Computed values

| formula | symmetry | case | functional | result |
|---|---|---|---|---|
| InAs | - | (110) film, about 13 Å thick, with Sb for the outermost As | DFT-PBEsol | average nearest-neighbour interatomic distance 2.640 Å; thickness t measured between outermost atomic centres 11.82 Å; distance from a substituted site to the nearest host atom in the film 2.757 Å |
| HfTa2O6 | P-3m1 | (11-20) surface, 3.6 Å film | DFT-PBEsol | average nearest-neighbour interatomic distance 1.995 Å; film thickness (nucleus to nucleus) 2.232 Å; minimum atomic pair distance r_min 1.973 Å |
| (11-20)-oriented CdHg2STe2 surface | #156 | 6.8 Å film | DFT-PBE | average nearest-neighbour interatomic distance 2.682 Å; film thickness (nucleus to nucleus) 5.153 Å; minimum atomic pair distance r_min 2.513 Å |
| hexagonal La2O3 | P-3m1 | (11-20) surface, 5.9 Å film | DFT-PBEsol | average nearest-neighbour interatomic distance 2.293 Å; film thickness (nucleus to nucleus) 4.063 Å; minimum atomic pair distance r_min 2.221 Å |
| ScNbSe2Te2 | #31 | 2D sheet, 2 layers | PBE+D3(BJ) | average nearest-neighbour interatomic distance 2.682 Å; thickness t measured between outermost atomic centres 10.41 Å; average interlayer spacing 6.593 Å |
| Sr2CuO4 | I4/mmm | (001) surface, 6.0 Å film | DFT (LDA) | average nearest-neighbour interatomic distance 2.080 Å; film thickness (nucleus to nucleus) 3.795 Å; minimum atomic pair distance r_min 1.896 Å |
| (11-20)-oriented CuPt-ordered Al0.5Ga0.5As surface | - | 6.1 Å film | DFT-PBE | average nearest-neighbour interatomic distance 2.475 Å; film thickness (nucleus to nucleus) 4.554 Å; minimum atomic pair distance r_min 2.457 Å |
| InGaSe2 | R3m | sheet, 2 layers | PBE+D3(BJ) | average nearest-neighbour interatomic distance 2.571 Å; thickness t measured between outermost atomic centres 13.29 Å; average interlayer spacing 8.168 Å |
| (11-20)-oriented ordered Ga0.5Al0.5N surface | #156 | 9.4 Å film | DFT-PBEsol | average nearest-neighbour interatomic distance 1.864 Å; film thickness (nucleus to nucleus) 7.979 Å; minimum atomic pair distance r_min 1.797 Å |
| CoAgAl4 | R-3m | (11-20) surface, 6.2 Å film | DFT-PBE | average nearest-neighbour interatomic distance 2.432 Å; film thickness (nucleus to nucleus) 4.412 Å; minimum atomic pair distance r_min 2.365 Å |
| BiSbSeTe2 | #11 | 2D sheet, 3 layers | PBE+D3(BJ) | average nearest-neighbour interatomic distance 2.899 Å; thickness t measured between outermost atomic centres 27.27 Å; average interlayer spacing 9.863 Å |
| ordered Hf0.5Zr0.5O2 | - | (010)-oriented film, about 10 Å thick (on the ordered crystal's own axes), with Se for the outermost O | DFT-PBEsol | average nearest-neighbour interatomic distance 2.199 Å; thickness t measured between outermost atomic centres 10.24 Å; distance from a substituted site to the nearest host atom in the film 2.821 Å |